a regular Hf atom (as a self-trapping site) near the interface of amorphous HfO2 on amorphous In3GaZn2O8, 2.4 Å into the amorphous HfO2 from interface 1, at a site bonded to 6 O, Fermi level at the VBM of amorphous In3GaZn2O8
functional: DFT-HSE06
remark: one site in one model; includes a wider rearrangement of the stack; not converged with the cell's size; not checked against measurements
formation energy from the neutral site as built (charge +2): -0.93 eV

regular Si atom (as a self-trapping site) near the interface of HfO2/nitrided SiO2 on Si(001), 1.2 Å into the amorphous SiO2 from interface 2, the first interface of SiO2 with HfO2, at a site bonded to 4 O, Fermi level at the VBM of Si
functional: HISS
remark: one site in one model; not checked against measurements
formation energy from the neutral site as built (charge 0): 0.00 eV